Relaxed structures from a DFT study of the recoil ejection of HfF4 from the surface of a rearranged form of fluorinated monoclinic HfO2(-111), with F, then modified (O replaced by 2 F: 4.6 per nm²)

They can include metastable forms, forms that only their symmetry keeps from distorting, and reference structures, such as a clean host or a free molecule. Many lattices were held, and may come from another functional. Learned potentials proposed many of the starting structures, and made any amorphous part.

A slab (60 F, 36 Hf and 42 O atoms), relaxed in r2SCAN with the first 48 atoms held:
138
Lattice="11.8704 0 0 -4.9449 11.0328 0 0 0 27.2" pbc="T T F"
F 9.338 1.95 2.002
F 3.736 5.632 2
F -1.868 9.308 2
F 6.496 1.331 2.55
F 0.893 5.012 2.549
F 7.156 8.689 2.55
F 2.478 2.904 2.79
F 8.741 6.584 2.793
F 3.136 10.257 2.793
F -0.059 2.375 2.91
F 6.208 6.051 2.912
F 0.603 9.726 2.913
F 7.902 3.656 3.112
F 2.297 7.333 3.113
F -3.308 11.009 3.113
F 10.588 0.273 3.436
F 4.982 3.952 3.436
F -0.624 7.63 3.437
O 4.238 0.622 3.831
Hf 9.644 2.478 3.787
O -1.368 4.301 3.831
Hf 4.039 6.155 3.787
O 4.898 7.978 3.832
Hf -1.566 9.832 3.787
Hf 6.326 0.195 4.047
Hf 0.721 3.875 4.045
Hf 6.986 7.552 4.046
Hf 3.796 2.488 4.232
Hf -1.809 6.166 4.234
Hf 4.457 9.844 4.233
F 8.348 0.873 4.5
F 2.743 4.551 4.499
F -2.862 8.229 4.502
Hf 0.484 0.349 4.714
Hf 6.749 4.027 4.713
Hf 1.143 7.705 4.713
F 1.806 2.053 4.871
O 5.873 2.157 4.941
F 8.072 5.729 4.874
O 0.267 5.835 4.941
F 2.467 9.407 4.875
O 6.533 9.512 4.942
O -0.677 2.062 5.205
O 5.588 5.74 5.205
O -0.017 9.419 5.206
O 8.494 3.226 5.455
O 2.889 6.904 5.455
O -2.716 10.583 5.455
O 3.804 2.879 6.178
O -1.804 6.574 6.167
O 4.45 10.226 6.184
O 6.603 0.168 6.528
O 0.987 3.847 6.471
O 7.249 7.555 6.535
O 0.209 0.271 6.776
O 6.465 3.93 6.791
O 0.872 7.629 6.786
Hf -0.106 5.634 7.039
Hf 5.511 1.941 7.051
Hf 6.13 9.341 7.117
Hf -0.313 2.286 7.219
O 4.219 0.41 7.279
O -1.373 4.077 7.268
Hf 5.968 5.963 7.28
O 4.877 7.751 7.337
Hf 0.362 9.639 7.367
O 9.625 1.686 7.518
Hf 8.535 3.494 7.503
Hf 2.915 7.151 7.466
Hf -2.671 10.844 7.49
O 4.041 5.348 7.56
O -1.581 9.028 7.553
Hf 8.353 0.104 7.787
Hf 2.718 3.819 7.782
Hf -2.9 7.495 7.772
O 8.031 5.509 8.004
O 1.715 1.842 8.053
O 2.447 9.142 8.124
O 1.634 5.61 8.177
O 7.241 1.947 8.286
O -3.96 9.352 8.284
F -1.22 6.463 8.549
F 4.429 2.803 8.57
O 5.146 10.3 8.635
F -0.344 2.53 9.309
F 6.038 6.167 9.328
O 0.399 9.996 9.388
O 8.93 3.649 9.57
F 3.223 7.175 9.574
O -2.289 10.994 9.589
O 2.229 3.737 9.779
F 0.808 7.394 9.766
O 8.445 7.376 9.76
O 7.994 0.058 9.868
F 6.508 3.798 10.063
Hf 1.564 1.754 10.156
Hf 7.891 5.435 10.16
Hf 2.032 9.006 10.244
F -0.1 4.847 10.307
O 0.259 0.146 10.423
F 5.621 1.271 10.441
F 6.28 8.868 10.44
Hf 7.613 2.053 10.488
Hf -3.58 9.357 10.532
Hf 1.831 5.634 10.618
Hf 5.179 10.707 10.62
F -1.512 8.898 10.811
O 9.634 1.608 11.025
Hf -0.718 10.842 10.992
F 3.247 1.722 11.23
F -2.271 5.503 11.242
F 3.816 9.267 11.231
Hf -1.458 3.529 11.257
F 3.761 5.417 11.419
F 0.39 2.555 11.615
F 2.088 7.48 11.677
F 8.258 3.59 11.824
F 6.795 5.753 11.825
F 0.959 9.817 11.767
F -2.583 10.569 12.008
F 1.323 5.054 12.326
F 7.766 8.522 12.344
F 7.055 1.571 12.406
F 5.001 3.462 12.355
F 4.962 7.417 12.549
F 5.742 10.246 12.614
F 4.687 0.582 12.905
Hf 5.082 5.427 13.038
F -1.368 3.719 13.109
Hf 6.185 8.623 13.821
Hf 5.606 2.12 13.9
F 6.164 4.077 14.27
F 3.686 5.452 14.263
F 6.31 6.636 14.307
F 4.03 2.332 14.883
F 4.694 9.054 14.863
F 7.514 9.171 15.02
F 6.755 1.354 15.158
